Calculated properties

* Dy3Al4 (space group Immm): r2SCAN shear modulus G 53 GPa, elastic modulus (E) 128 GPa
* orthorhombic CuRb2Sb (space group Cmcm, orthorhombic): r2SCAN shear modulus G 7 GPa, elastic modulus (E) 17 GPa
* infinite-layer SrFeO2 (space group P4/mmm): r²SCAN+U shear modulus G 68 GPa, elastic modulus (E) 170 GPa
* monoclinic CdCu9K2O26V6 (space group Pm, monoclinic): r²SCAN+U shear modulus G 21 GPa, elastic modulus (E) 59 GPa